## antifluorite Na₂Se
GGA-PBEsol results
mean electron mass: 0.23 electron masses

## MgHg₂PAs in P3m1
GGA-PBEsol results
lowest optical phonon at the zone centre (negative if imaginary): 32.56 cm⁻¹

## ZrTiSi2 in P21/m
GGA-PBE results
density: 4.934 g/cm³
mean distance to the nearest neighbour: 2.550 Å
lattice constant a: 5.183 Å
lattice constant b: 3.724 Å
lattice constant c: 6.811 Å
β of the conventional cell: 91.18 °

## Na2CuF4 in P21/c
GGA-PBEsol results
shortest distance from F to its first shell of neighbours: 1.902 Å
longest distance from F to its first shell of neighbours: 1.927 Å